Simulation summary

Compound, Functional, F-Si bond length in the transition state (breaking bond) [Å], "Imaginary frequency of the transition state (magnitude, rigid slab) [cm⁻¹]", Bader charge on the adsorbate in the transition state (net) [e], ΔZPE‡ (forward) [eV]
dissociation of adsorbed SiHF into adsorbed SiH and F on the Co/Si-terminated CoSi2(110) surface, rev-vdW-DF2, 1.97, 128, -0.41, -0.04